Calculated properties

Au3Ba2Sb3O8 [R32], at a pressure of 7.5 GPa
functional: DFT-PBE
calculated band gap Eg: 0.00 eV

PtCoSi2 [P21], biaxially strained by +1.5% in the (010) plane
functional: DFT-PBE
calculated band gap Eg: 0.00 eV

VMoS4, two-dimensional structure, +2% in-plane uniaxial strain perpendicular to the shortest lattice vector
functional: DFT-PBEsol
calculated band gap Eg: 0.00 eV

zinc-blende HgSe [F-43m], +1.2% biaxial strain in the (001) plane
functional: DFT (LDA)
calculated band gap Eg: 0.00 eV
experiment: unstrained HgSe (F-43m): band gap 0.0 eV (zero-gap material)

CoFeMn [Fmm2]
functional: RPBE
calculated band gap Eg: 0.00 eV

ZnCd3Se4 [P3m1]
functional: GLLB-SC
calculated band gap Eg: 1.36 eV

Zn3As2 [Pn-3m], at 6 GPa
functional: DFT-PBEsol
calculated band gap Eg: 0.00 eV
experiment: Zn3As2 (tetragonal) at ambient pressure: band gap 0.93 eV (300 K)

β-Ga2O3 [C2/m], +2.25% shear strain between [001] and [010]
functional: DFT-PBE
calculated band gap Eg: 2.19 eV
experiment: unstrained Ga2O3 (β, C2/m): band gap 4.6 eV

MoW2S4Se2, two-dimensional structure, +3% in-plane biaxial strain
functional: HSE03
calculated band gap Eg: 1.58 eV

SnHfGeSi3N8 [Pm], at a pressure of 6 GPa
functional: DFT-PBEsol
calculated band gap Eg: 2.00 eV

NbAlCr2Se6 [R3], biaxially strained by +0.75% in the (0001) plane
functional: hybrid DFT (HSE06)
calculated band gap Eg: 0.00 eV

In2CuAgS4 [I-4]
functional: HSE03
calculated band gap Eg: 0.96 eV

InAl5N6 [P-3m1], shear strain of +5.4% between the [1-100] and [0001] directions
functional: GW (G0W0@PBEsol)
calculated band gap Eg: 4.11 eV

Al6N3P2As [P3m1]
functional: DFT-PBEsol
calculated band gap Eg: 0.00 eV

VHfBa2O6 [P4/mmm]
functional: DFT-PBE
calculated band gap Eg: 0.00 eV

Al2PAs [R3m], -1% biaxial strain in the (0001) plane
functional: HSE06@PBE
calculated band gap Eg: 1.97 eV

GeSSe [P3m1], +0.5% uniaxial strain along [1-100]
functional: PBE+D3(BJ)
calculated band gap Eg: 0.00 eV

anatase-type ZrO2 [I41/amd], on the lattice of SnO2
functional: DFT-PBEsol
calculated band gap Eg: 3.78 eV
experiment: ZrO2 (phase not stated): band gap 5.8 eV (gate oxide)

HfSSe, two-dimensional structure
functional: HSEsol
calculated band gap Eg: 1.29 eV

AlYLa2O6 [P-6m2]
functional: PBEsol0
calculated band gap Eg: 5.60 eV

Ga2LiNaSe4 [C2221]
functional: BLYP
calculated band gap Eg: 1.94 eV

RbKCl2 [P4/mmm], -2.4% uniaxial strain along [001], other dimensions held
functional: PBE0
calculated band gap Eg: 6.88 eV

B2NP [P3m1]
functional: DFT-PBE
calculated band gap Eg: 0.45 eV

Y2InSc2N5 [R-3m]
functional: DFT-PBEsol
calculated band gap Eg: 0.49 eV